At the r2SCAN+rVV10 level, a parallel-aligned InSe homobilayer halfway along the AbbA BccB to AbbA CaaC switching pathway (stacking listed bottom to top, anions in uppercase) (remark: not checked against measurements) shows an E_rel (reference: AbbA BccB stacking) of 18.84 meV per unit cell and a vdW gap d_vdW (atomic plane to atomic plane) of 3.265 Å.
According to optB86b-vdW, a parallel bilayer of GaSe-type AlTe on InSe in AbbA CaaC stacking (registry given bottom first, anions in caps, strained to a shared lattice constant a) (remark: not checked against measurements; sensitive to the choice of valence shells) has an E_rel (reference: AbbA BccB stacking) of 1.13 meV per unit cell and a vdW gap d_vdW (atomic plane to atomic plane) of 3.226 Å.
At the LDA level, a bilayer of GaSe-type In2SSe (Se-In-In-S from the bottom) on InSe in AbbA CaaC stacking (registry given bottom first, anions in caps, strained to a shared lattice constant a) (remark: not checked against measurements) shows an E_rel (reference: AbbA BccB stacking) of -0.51 meV per unit cell, a vdW gap d_vdW (atomic plane to atomic plane) of 2.889 Å, an electrostatic potential step Δφ across the slab (vacuum above minus below) of -183.9 mV, an interlayer shear frequency ωS in the rigid-layer model of 14.3 1/cm and a rigid-layer breathing mode frequency of 25.4 1/cm.
According to optB86b-vdW, a parallel bilayer of GaS in AbbA AbbA stacking (stacking listed bottom to top, anions in uppercase) (remark: not checked against measurements; sensitive to the choice of valence shells) has an E_rel (reference: AbbA BccB stacking) of 65.21 meV per unit cell and a vdW gap d_vdW (atomic plane to atomic plane) of 3.731 Å.